Calculations on Ta-site Au in β-TaNO (1 in 8) with PET-OMat-S+D3(BJ) (machine-learned potential) yield a substitutional energy of 10.3 eV. With DFT-HSE06, we obtain for a (110)-oriented MnAuAg surface in I4mm (4.7 Å film) (remark: doubtful: it includes the strain energy of another functional's geometry) a surface formation energy of 0.9 J/m². Calculations on a (100)-oriented YMoO$_{3}$ surface in Pnma (8.8 Å film) with HSE12s (remark: not the ground state; doubtful: it includes the strain energy of another functional's geometry) yield a surface formation energy of 1.6 J/m². With HSEsol, we obtain for Ti4AlN2O in Amm2 an average DOS within approximately ±0.4 eV of the Fermi level of 0.365 states/eV per atom. Calculations on a neutral La vacancy in Mg8LaAg4 in I4/mmm (52-atom cell, from the pure elements) with PET-OMat-S (machine-learned potential) yield an E$_{f}$ of 1.9 eV. With BEEF-vdW, we obtain for N-site As (site 3 of 3) in Hf$_{3}$ZrN$_{3}$ in R3m (1 in 12) an average DOS within approximately ±0.4 eV of the Fermi level of 0.438 states/eV per atom. With DFT-HSE06, we obtain for Se-site Bi (site 1 of 3) in ordered Cd$_{0.75}$Hg$_{0.25}$Se in Pmn2$_{1}$ (1 in 16) (remark: doubtful: it includes the strain energy of another functional's geometry) a substitutional energy of 2.8 eV. Calculations on SrInClBr2 in P21/m with DFT-PBEsol yield an E$_{f}$ of -1.7 eV/atom. With DFT-PBEsol, we obtain for Pt$_{2}$Au$_{3}$ in R-3m an E$_{f}$ of 0.0 eV/atom. With DFT-PBEsol, we obtain for neutral Zr on the Ti site (site 3 of 5) in Zr$_{2}$Ti$_{6}$Si$_{7}$Ge in Cm (32-atom cell, from the pure elements) an E$_{f}$ of -0.3 eV. With MACE-MPA-0 (machine-learned potential), we obtain for Ti$_{3}$InS$_{6}$ in R-3 an E$_{f}$ of -1.2 eV/atom. Calculations on a thin film exposing the (0001) face of MgAg$_{3}$Zn$_{3}$ (about 9 Å thick (on the ordered crystal's own axes), with Hg for the outermost Ag) with optPBE-vdW yield a WF of 4.4 eV. With SevenNet-0 (machine-learned potential), we obtain for Cu substituting for Pd in Mg5PdZn2 in Fmmm (1 in 4) a substitutional energy of 1.6 eV. With r²SCAN+D3(BJ), we obtain for Ta3S2 in I4/mmm a unit-cell edge length a of 3.303 angstrom, a unit-cell parameter c of 15.55 angstrom, a ρ of 11.88 g/cc, an average nearest-neighbor distance of 2.576 angstrom and an average distance from S to its 5 nearest neighbors of 2.576 angstrom. Calculations on N-site C in In$_{5}$N$_{2}$As$_{3}$ in Cm (1 in 6) with DFT-PBEsol yield a substitutional energy of 1.9 eV. Calculations on a neutral vacant O site (site 3 of 3) in MgSO$_{4}$ in Pmn2$_{1}$ (24-atom cell, from the pure elements) with r²SCAN+D3(BJ)-ATM yield an E$_{f}$ of 3.7 eV. With EAM (force field), we obtain for Au$_{7}$Ag$_{2}$ in P-31m a bulk elastic modulus of 153 GPa. Calculations on Mn-site Bi in Heusler MnCo$_{2}$Sn (1 in 8) with DFT-PBEsol yield a unit-cell edge length a of 5.967 angstrom, a mean distance between the dopant and its 8 nearest neighbours of 2.618 angstrom and a relative variation of the volume per atom of 3.436 %. With DFT-r2SCAN, we obtain for an isolated sheet of Bi$_{2}$Sb$_{4}$SeTe$_{8}$ a unit-cell edge length a of 4.303 angstrom, a b of 11.40 angstrom and a separation of the outermost nuclei along the surface normal of 7.508 angstrom. Calculations on CdHg$_{4}$Se$_{3}$Te$_{2}$ in Imm2 with PET-OMat-S (machine-learned potential) yield a bulk elastic modulus of 37 GPa. With SOGGA, we obtain for a (110)-oriented Ti$_{3}$Ir$_{2}$Pt surface in P4/mmm (8.1 Å film) an average DOS within approximately ±0.2 eV of the Fermi level of 1.072 states/eV per atom. Calculations on IrCu$_{3}$Al$_{6}$ in P3m1 with DFT-HSE06 yield an average DOS within approximately ±0.2 eV of the Fermi level of 0.143 states/eV per atom. With DFT-PBEsol, we obtain for a (110)-oriented Fe$_{2}$PtPdNi$_{2}$ surface in P4/mmm (11.1 Å film) an average DOS within approximately ±0.2 eV of the Fermi level of 1.043 states/eV per atom and a largest local magnetic moment (spin contribution) of 3.082 Bohr magnetons. With DFT-PBEsol, we obtain for Ba$_{3}$Zn$_{4}$Ga$_{2}$ in C2/m an average DOS within approximately ±0.4 eV of the Fermi level of 0.877 states/eV per atom, a shear modulus (VRH average) of 10.16 GPa, an aggregate Young's modulus Y (VRH) of 27.87 GPa and a ν$_{VRH}$ of 0.372.